Relaxed structures from a DFT study of Cu on Al's site at the Sb core of the 30° Shockley partial in AlSb (F-43m)

They can include metastable forms and reference structures, such as a clean host or a free molecule. Learned potentials proposed many of the starting structures, and made any amorphous part.

The defect in the dipole's cell (Al287CuSb288, charge -2), relaxed in r2SCAN:
576
Lattice="23.3494 -21.4254 1.0394 22.1577 21.4254 -0.9375 0 0 17.4789" pbc="T T T"
Sb 13.611 10.252 -0.404
Al 16.152 11.131 -0.264
Al 31.294 11.152 -0.328
Sb 18.723 6.678 -0.212
Sb 26.306 6.669 -0.179
Al 21.248 7.558 -0.178
Al 28.821 7.558 -0.238
Sb 21.227 10.235 -0.192
Sb 28.79 10.229 -0.241
Al 23.751 11.123 -0.186
Sb 16.183 13.814 -0.236
Al 18.722 14.699 -0.157
Al 26.275 14.693 -0.179
Al 18.771 3.999 -0.14
Al 26.376 3.996 -0.119
Sb 23.756 13.798 -0.147
Sb 18.792 17.376 -0.064
Sb 26.306 17.366 -0.097
Al 16.507 0.419 0.032
Al 23.988 0.431 0.041
Al 21.333 18.283 -0.037
Al 14.138 -3.081 0.298
Al 29.266 -3.116 0.253
Sb 14.06 -0.427 0.266
Sb 31.911 -7.558 0.42
Sb 34.463 -3.906 0.415
Al 11.688 -6.83 0.506
Al 34.444 -6.612 0.522
Sb 11.72 -4.21 0.525
Sb 9.141 -7.622 0.646
Al 6.655 -3.141 0.777
Al 37.025 -3.064 0.909
Sb 6.712 -0.456 0.937
Al 4.268 0.478 1.042
Sb 44.901 -0.461 1.166
Al 42.403 0.447 1.232
Sb 4.619 3.138 1.319
Sb 37.193 -0.403 1.366
Al 7.202 3.987 1.403
Sb 7.248 6.677 1.497
Al 37.578 4.083 1.615
Sb 37.619 6.744 1.655
Al 9.802 7.545 1.7
Sb 12.43 2.955 1.817
Sb 35.07 3.261 1.809
Al 32.584 7.626 1.804
Sb 32.568 10.284 1.831
Al 12.344 11.172 1.758
Al 14.884 3.979 1.936
Sb 14.909 6.673 1.861
Sb 30.092 6.681 1.938
Sb 17.429 10.247 1.933
Sb 10.59 -0.586 2.045
Al 30.154 4.005 2.003
Sb 22.519 6.667 2.015
Al 17.433 7.565 1.956
Al 25.038 7.554 2.006
Sb 25.009 10.227 1.995
Al 19.96 11.13 1.991
Al 27.527 11.117 1.952
Sb 19.979 13.808 2.031
Sb 27.522 13.785 1.987
Al 22.507 14.7 2.049
Sb 32.739 -0.45 2.118
Sb 20.062 3.109 2.066
Sb 27.649 3.108 2.069
Al 22.58 3.992 2.08
Sb 22.564 17.376 2.141
Al 25.092 18.283 2.116
Sb 25.298 -0.459 2.219
Al 20.203 0.437 2.246
Al 27.807 0.435 2.18
Sb 17.701 -0.442 2.293
Cu 12.852 0.471 2.309
Sb 20.402 -18.297 2.395
Al 22.925 -17.393 2.358
Sb 22.995 -14.716 2.441
Al 22.986 -6.686 2.449
Sb 22.923 -4.014 2.376
Al 17.85 -3.109 2.406
Al 25.443 -3.13 2.381
Al 17.973 -13.801 2.506
Al 25.527 -13.828 2.452
Sb 17.976 -11.132 2.534
Sb 25.549 -11.149 2.483
Al 28.083 -10.264 2.531
Al 20.493 -10.244 2.484
Sb 20.467 -7.573 2.467
Sb 28.072 -7.584 2.5
Sb 15.352 -4.01 2.502
Sb 30.563 -4.009 2.48
Al 33.089 -3.074 2.531
Al 15.414 -6.675 2.551
Al 30.605 -6.687 2.581
Al 10.389 -3.186 2.61
Al 35.054 0.722 2.617
Sb 33.165 -11.178 2.688
Al 12.935 -10.273 2.676
Sb 12.92 -7.616 2.712
Sb 35.715 -7.553 2.739
Al 7.874 -6.743 2.843
Sb 7.896 -4.089 2.908
Al 38.265 -6.7 2.979
Al 8.251 0.4 2.984
Sb 38.325 -4.02 3.069
Al 40.888 -3.142 3.169
Sb 3.087 -0.46 3.237
Al 0.597 0.455 3.3
Sb 41.151 -0.472 3.397
Al 38.654 0.402 3.502
Sb 8.52 3.054 3.565
Sb 38.802 3.104 3.75
Al 11.114 3.896 3.88
Sb 11.071 6.614 3.916
Al 36.366 7.617 3.861
Al 33.866 4.183 4.004
Sb 33.827 6.821 3.995
Al 13.603 7.547 4.016
Sb 13.611 10.248 3.969
Al 31.308 11.147 4.037
Al 28.828 7.57 4.127
Sb 28.796 10.24 4.126
Al 16.148 11.135 4.106
Sb 16.173 13.822 4.139
Sb 16.226 3.095 4.151
Sb 31.423 3.109 4.175
Al 18.751 3.983 4.227
Al 26.377 3.996 4.247
Sb 18.714 6.666 4.154
Sb 26.315 6.671 4.187
Al 21.241 7.553 4.192
Sb 21.227 10.232 4.177
Al 23.751 11.124 4.184
Sb 23.767 13.802 4.222
Al 18.713 14.7 4.218
Al 26.29 14.699 4.188
Al 31.517 0.413 4.328
Sb 23.867 3.107 4.272
Sb 18.773 17.377 4.318
Sb 26.347 17.377 4.271
Al 21.312 18.281 4.339
Sb 21.527 -0.454 4.415
Sb 29.018 -0.459 4.41
Al 16.321 0.419 4.445
Al 24.027 0.435 4.395
Sb 24.17 -18.291 4.537
Sb 13.803 -0.452 4.477
Al 19.147 -17.398 4.596
Al 26.713 -17.393 4.55
Sb 26.787 -14.714 4.64
Al 21.734 -13.823 4.634
Sb 24.257 -7.581 4.643
Sb 19.139 -4.015 4.583
Sb 26.728 -4.024 4.588
Al 21.647 -3.124 4.552
Al 29.252 -3.122 4.63
Sb 19.215 -14.719 4.673
Al 29.333 -13.833 4.708
Sb 21.751 -11.145 4.666
Sb 29.362 -11.146 4.729
Al 24.276 -10.257 4.664
Al 16.718 -10.245 4.729
Sb 16.692 -7.579 4.717
Al 19.202 -6.683 4.653
Al 26.786 -6.698 4.671
Al 14.098 -3.074 4.691
Sb 14.213 -11.155 4.827
Al 31.903 -10.252 4.848
Sb 31.916 -7.555 4.79
Sb 34.483 -3.904 4.78
Al 11.625 -6.667 4.876
Al 34.451 -6.611 4.889
Sb 11.591 -3.983 4.872
Sb 9.132 -7.614 5.011
Al 6.719 -3.15 5.133
Sb 6.987 -0.469 5.229
Al 35.115 0.721 5.232
Al 37.066 -3.097 5.258
Al 4.465 0.449 5.374
Sb 44.822 -0.461 5.561
Al 42.326 0.45 5.638
Sb 37.43 -0.47 5.715
Sb 4.649 3.125 5.678
Al 7.217 3.989 5.728
Sb 7.255 6.678 5.853
Al 37.605 4.085 5.955
Sb 37.628 6.745 6.024
Sb 35.115 3.238 6.132
Al 9.803 7.548 6.058
Al 12.344 11.173 6.127
Sb 12.395 3.025 6.195
Sb 14.892 6.653 6.233
Al 32.577 7.634 6.207
Sb 32.565 10.29 6.214
Al 14.931 3.959 6.309
Al 30.143 4.01 6.341
Sb 30.085 6.685 6.307
Al 17.427 7.549 6.322
Sb 17.423 10.233 6.299
Al 27.529 11.113 6.322
Sb 20.069 3.11 6.426
Sb 27.64 3.109 6.438
Al 22.587 3.993 6.446
Sb 22.523 6.668 6.382
Al 25.042 7.554 6.372
Sb 25.01 10.227 6.364
Al 19.956 11.12 6.358
Sb 19.981 13.799 6.395
Sb 27.519 13.782 6.363
Al 22.509 14.696 6.413
Sb 32.959 -0.389 6.47
Sb 22.571 17.374 6.5
Al 25.097 18.287 6.47
Sb 17.75 -0.455 6.58
Sb 25.267 -0.462 6.609
Al 20.243 0.438 6.577
Al 27.765 0.435 6.581
Al 22.913 -17.392 6.731
Sb 20.386 -18.296 6.769
Sb 22.99 -14.714 6.812
Al 25.52 -13.819 6.822
Sb 20.466 -7.574 6.841
Al 22.985 -6.689 6.823
Sb 15.374 -4.041 6.84
Sb 22.921 -4.017 6.751
Sb 30.588 -3.987 6.844
Al 17.869 -3.121 6.761
Al 25.439 -3.132 6.754
Al 12.719 0.391 6.765
Al 17.979 -13.799 6.872
Sb 17.978 -11.13 6.906
Sb 25.549 -11.141 6.852
Al 28.086 -10.256 6.902
Al 20.494 -10.245 6.857
Sb 28.082 -7.574 6.869
Al 15.426 -6.703 6.909
Al 30.617 -6.671 6.948
Al 33.12 -3.04 6.888
Al 12.934 -10.281 7.01
Sb 12.922 -7.625 7.002
Sb 33.166 -11.176 7.059
Sb 35.711 -7.552 7.113
Al 7.873 -6.758 7.219
Al 10.39 -3.272 7.18
Sb 7.874 -4.101 7.311
Al 38.258 -6.696 7.36
Sb 38.306 -4.013 7.468
Sb 3.129 -0.453 7.527
Al 8.024 0.47 7.549
Al 40.867 -3.133 7.552
Al 0.633 0.457 7.616
Sb 10.401 -0.657 7.809
Sb 41.057 -0.455 7.82
Al 38.553 0.476 7.963
Sb 8.471 3.106 7.95
Sb 38.785 3.151 8.135
Al 36.362 7.621 8.227
Al 11.075 3.908 8.307
Al 33.865 4.06 8.347
Sb 11.065 6.617 8.284
Sb 13.609 10.246 8.337
Sb 33.852 6.731 8.353
Al 13.604 7.545 8.391
Al 31.294 11.146 8.41
Sb 16.268 3.104 8.534
Sb 31.389 3.137 8.533
Sb 18.723 6.678 8.523
Al 28.821 7.557 8.501
Sb 21.227 10.235 8.547
Sb 28.79 10.228 8.498
Al 16.151 11.127 8.474
Sb 16.182 13.811 8.504
Al 31.604 0.474 8.614
Sb 23.864 3.104 8.644
Al 18.787 4.001 8.595
Al 26.377 3.996 8.619
Sb 26.306 6.669 8.56
Al 21.25 7.558 8.561
Al 23.751 11.122 8.553
Sb 23.756 13.798 8.593
Al 18.721 14.697 8.582
Al 26.276 14.691 8.56
Sb 26.305 17.366 8.643
Sb 29.097 -0.449 8.743
Sb 18.791 17.374 8.676
Al 21.332 18.282 8.702
Sb 21.487 -0.454 8.798
Al 16.571 0.443 8.783
Al 23.995 0.431 8.779
Sb 24.179 -18.291 8.897
Al 26.722 -17.394 8.905
Al 21.641 -3.124 8.924
Sb 14.116 -0.49 8.893
Al 19.147 -17.393 8.975
Sb 19.214 -14.715 9.045
Sb 26.789 -14.715 9.001
Al 21.734 -13.821 9.006
Sb 21.755 -11.145 9.036
Al 24.28 -10.255 9.035
Sb 24.265 -7.579 9.012
Al 19.193 -6.686 9.026
Al 26.793 -6.692 9.039
Sb 19.131 -4.015 8.957
Sb 26.74 -4.015 8.955
Al 14.151 -3.167 9.044
Al 29.267 -3.116 8.992
Al 29.336 -13.842 9.07
Sb 29.362 -11.153 9.097
Al 16.709 -10.252 9.102
Sb 16.681 -7.584 9.095
Sb 14.191 -11.136 9.196
Al 31.901 -10.255 9.218
Sb 31.91 -7.557 9.162
Al 11.69 -6.858 9.24
Sb 11.714 -4.232 9.246
Sb 34.463 -3.906 9.155
Al 34.443 -6.612 9.262
Sb 9.138 -7.627 9.382
Al 6.655 -3.149 9.511
Al 37.025 -3.064 9.649
Sb 6.709 -0.457 9.67
Al 4.26 0.481 9.782
Sb 44.9 -0.462 9.904
Al 42.402 0.448 9.971
Sb 37.193 -0.403 10.105
Sb 4.617 3.14 10.059
Al 7.194 4 10.133
Sb 7.243 6.685 10.235
Al 37.578 4.083 10.355
Sb 37.619 6.744 10.395
Al 9.798 7.538 10.439
Sb 35.07 3.261 10.548
Al 32.585 7.624 10.544
Al 12.344 11.168 10.498
Sb 12.437 3.066 10.568
Sb 14.906 6.674 10.604
Sb 32.568 10.282 10.571
Sb 10.444 -0.67 10.739
Al 14.966 3.99 10.689
Al 30.154 4.005 10.742
Sb 30.092 6.681 10.677
Al 17.441 7.56 10.696
Al 25.041 7.556 10.745
Sb 17.426 10.242 10.673
Sb 25.011 10.23 10.735
Al 19.959 11.126 10.73
Al 27.53 11.117 10.691
Sb 27.524 13.788 10.727
Sb 20.07 3.111 10.805
Sb 27.649 3.109 10.808
Al 22.589 3.995 10.819
Sb 22.521 6.669 10.754
Sb 19.977 13.805 10.77
Al 22.506 14.698 10.789
Sb 32.739 -0.449 10.858
Al 27.811 0.436 10.919
Sb 22.562 17.374 10.881
Al 25.089 18.282 10.856
Sb 17.73 -0.451 11.034
Sb 25.303 -0.459 10.957
Al 12.834 0.439 11.014
Al 20.233 0.441 10.985
Sb 20.402 -18.297 11.134
Al 22.924 -17.392 11.097
Sb 22.928 -4.016 11.115
Al 17.875 -3.123 11.146
Al 25.448 -3.13 11.12
Sb 22.994 -14.716 11.181
Al 17.974 -13.805 11.245
Al 25.525 -13.827 11.191
Sb 25.547 -11.148 11.222
Al 20.495 -10.248 11.223
Sb 20.471 -7.577 11.206
Sb 28.072 -7.583 11.24
Al 22.99 -6.689 11.189
Sb 15.377 -4.032 11.247
Sb 30.562 -4.007 11.219
Sb 17.978 -11.137 11.273
Al 28.081 -10.263 11.27
Al 15.423 -6.702 11.293
Al 30.603 -6.685 11.32
Al 33.089 -3.074 11.271
Sb 33.166 -11.184 11.428
Al 12.937 -10.283 11.415
Al 10.411 -3.281 11.365
Al 35.054 0.722 11.357
Sb 12.923 -7.624 11.451
Sb 35.714 -7.556 11.479
Al 7.879 -6.75 11.583
Sb 7.891 -4.088 11.648
Al 38.264 -6.702 11.718
Al 8.171 0.451 11.748
Sb 38.324 -4.021 11.809
Al 40.887 -3.143 11.908
Sb 3.083 -0.461 11.975
Al 0.592 0.456 12.038
Sb 41.15 -0.473 12.136
Al 38.654 0.402 12.242
Sb 8.511 3.08 12.308
Sb 38.802 3.104 12.489
Al 36.366 7.616 12.601
Al 11.099 3.895 12.706
Al 33.866 4.183 12.744
Sb 11.074 6.608 12.657
Sb 33.827 6.821 12.736
Sb 13.61 10.245 12.709
Al 13.609 7.544 12.77
Al 16.148 11.133 12.847
Al 31.309 11.146 12.777
Sb 16.248 3.106 12.92
Sb 31.423 3.109 12.915
Sb 18.718 6.671 12.898
Sb 26.316 6.672 12.927
Al 21.246 7.556 12.933
Al 28.829 7.57 12.867
Sb 21.228 10.234 12.917
Sb 28.797 10.241 12.866
Al 23.753 11.125 12.924
Sb 16.172 13.819 12.878
Al 26.291 14.699 12.93
Sb 23.871 3.108 13.013
Al 18.78 3.991 12.974
Al 26.38 3.998 12.987
Sb 23.767 13.803 12.961
Al 18.712 14.698 12.958
Sb 26.347 17.378 13.01
Al 24.038 0.436 13.134
Al 31.517 0.413 13.068
Sb 18.772 17.376 13.058
Al 21.31 18.281 13.078
Sb 21.539 -0.455 13.156
Sb 29.017 -0.458 13.151
Al 16.4 0.437 13.19
Sb 24.169 -18.29 13.277
Al 19.147 -17.398 13.336
Al 26.711 -17.391 13.293
Sb 19.15 -4.02 13.327
Sb 26.728 -4.023 13.329
Al 21.656 -3.126 13.292
Sb 13.872 -0.464 13.329
Sb 19.214 -14.719 13.414
Sb 26.785 -14.712 13.38
Al 21.734 -13.823 13.374
Sb 21.751 -11.146 13.407
Al 24.276 -10.257 13.404
Sb 24.258 -7.581 13.384
Al 19.208 -6.69 13.392
Al 26.786 -6.698 13.411
Al 14.103 -3.132 13.425
Al 29.252 -3.121 13.37
Al 29.329 -13.831 13.451
Sb 29.361 -11.145 13.468
Al 16.721 -10.252 13.47
Sb 16.698 -7.587 13.462
Sb 31.915 -7.554 13.528
Sb 34.482 -3.904 13.519
Sb 14.213 -11.156 13.569
Al 31.902 -10.252 13.586
Al 11.632 -6.685 13.621
Al 34.45 -6.611 13.627
Sb 11.594 -3.996 13.64
Sb 9.134 -7.614 13.754
Al 6.719 -3.151 13.883
Al 37.066 -3.097 13.998
Sb 6.977 -0.469 13.989
Al 35.114 0.72 13.973
Al 4.453 0.451 14.115
Sb 44.82 -0.462 14.299
Al 42.324 0.45 14.377
Sb 4.647 3.126 14.42
Sb 37.429 -0.47 14.454
Al 7.214 3.99 14.5
Sb 7.254 6.68 14.592
Al 37.605 4.085 14.695
Sb 37.628 6.746 14.765
Al 9.803 7.548 14.806
Sb 35.114 3.237 14.872
Al 32.578 7.635 14.947
Al 12.343 11.174 14.868
Sb 12.392 3.031 14.981
Sb 14.893 6.654 14.982
Sb 30.086 6.686 15.047
Sb 17.423 10.234 15.04
Sb 32.565 10.291 14.956
Al 14.933 3.961 15.083
Al 30.143 4.011 15.081
Sb 22.524 6.67 15.123
Al 17.428 7.55 15.069
Al 25.043 7.554 15.112
Sb 25.011 10.227 15.104
Al 19.957 11.121 15.099
Al 27.529 11.113 15.063
Sb 19.981 13.8 15.135
Sb 27.518 13.782 15.103
Sb 32.959 -0.39 15.211
Sb 20.075 3.112 15.177
Sb 27.64 3.109 15.179
Al 22.591 3.995 15.188
Al 22.509 14.697 15.153
Sb 22.57 17.374 15.238
Al 25.096 18.287 15.211
Sb 17.763 -0.456 15.334
Al 20.252 0.441 15.313
Al 27.765 0.436 15.322
Sb 25.267 -0.462 15.352
Sb 20.385 -18.296 15.509
Al 22.912 -17.391 15.472
Sb 22.921 -4.017 15.494
Al 17.868 -3.124 15.496
Al 25.44 -3.132 15.495
Sb 22.989 -14.714 15.552
Al 17.979 -13.799 15.613
Al 25.52 -13.819 15.564
Sb 17.978 -11.131 15.65
Sb 25.549 -11.141 15.592
Al 28.086 -10.256 15.643
Al 20.494 -10.245 15.598
Sb 20.466 -7.574 15.585
Sb 28.082 -7.574 15.61
Al 15.427 -6.697 15.646
Al 22.985 -6.689 15.563
Sb 15.372 -4.033 15.595
Sb 30.588 -3.987 15.583
Al 33.12 -3.04 15.628
Al 12.695 0.405 15.613
Al 30.617 -6.671 15.687
Sb 33.166 -11.177 15.792
Al 12.935 -10.279 15.752
Sb 12.924 -7.622 15.752
Sb 35.711 -7.551 15.85
Al 10.384 -3.255 15.948
Al 7.872 -6.757 15.964
Al 38.258 -6.695 16.1
Sb 7.873 -4.103 16.056
Sb 38.306 -4.013 16.207
Al 40.867 -3.132 16.292
Sb 3.125 -0.454 16.269
Al 8.032 0.479 16.305
Al 0.631 0.457 16.354
Sb 10.38 -0.663 16.577
Sb 41.057 -0.455 16.56
Al 38.552 0.477 16.702
Sb 8.492 3.113 16.698
Sb 38.785 3.151 16.874
Sb 11.064 6.627 17.021
Al 36.362 7.624 16.967
Al 11.106 3.92 17.134
Al 33.865 4.061 17.087
Sb 33.852 6.732 17.093
Al 13.6 7.553 17.141
Sb 16.26 3.096 17.292
Sb 31.389 3.137 17.273
Al 31.603 0.474 17.354
Sb 23.864 3.104 17.387
Sb 21.479 -0.452 17.542
Sb 29.095 -0.449 17.485
Sb 24.179 -18.291 17.636
Al 19.147 -17.392 17.715
Al 26.721 -17.395 17.65
Sb 26.791 -14.716 17.74
Al 21.734 -13.821 17.747
Sb 19.122 -4.009 17.702
Sb 26.739 -4.015 17.696
Al 21.633 -3.122 17.663
Sb 19.214 -14.714 17.786
Al 29.339 -13.845 17.817
Sb 29.363 -11.155 17.836
Sb 21.755 -11.144 17.777
Al 24.28 -10.254 17.775
Al 16.706 -10.244 17.842
Sb 16.675 -7.575 17.837
Sb 24.264 -7.578 17.753
Al 19.188 -6.679 17.765
Al 26.793 -6.692 17.779
Sb 14.19 -11.134 17.938
Al 31.902 -10.256 17.956
